{"formula": "bare Ru(0001) versus AlN(0001), with NH2 on three in four of the top Al atoms and NH3 on the rest", "case": "initial uptake of (ethylcyclopentadienyl)(pyrrolyl)ruthenium with no inhibitor, precursor at 10 Pa", "xc": "transition-state theory on rev-vdW-DF2//r²SCAN+rVV10 (no better than guessing on published processes)", "remark": "this method missed its lab check on sticking probabilities; first steps on ideal surfaces, not a film's selectivity; this approach missed its lab check on selectivity; uptake on AlN may be too high; uptake on Ru(0001) may be too high", "log10(R_Ru(0001)/R_AlN) for uptake at 150 °C": 22.5, "log10(R_Ru(0001)/R_AlN) for uptake at 250 °C": 19.0, "log10(R_Ru(0001)/R_AlN) for uptake at 350 °C": 16.6}